crystal & system & method & remark & oxygen 1s core-level binding energy minus its mean value in the film without defects [eV] \\
\hline
low-density non-crystalline InGaZnO4 (mass density 5.24 g/cm³) & O atom (neighbours Zn at 1.84 Å (which has 4 O), In at 2.09 Å (5 O), In at 2.14 Å (5 O); 2.79 Å from the defect) at an O vacancy (charge +2; the missing O was bonded to 1 Ga and 3 Zn; nearest metals Zn at 1.8 Å, Ga at 2.0 Å, Zn at 2.8 Å, Zn at 2.8 Å and In at 3.5 Å) & LAK ΔSCF on r2SCAN geometries & not checked against measurements; a learned potential made the glass; includes a lasting rearrangement of the glass; without the cell's charged background, about 0.2 eV higher per unit of positive charge & -0.34 \\